Computed values

With optB88-vdW, we obtain for Y2SbO2 in Fmmm a density of states within about 0.4 eV of the Fermi level of 0.155 states/eV per atom.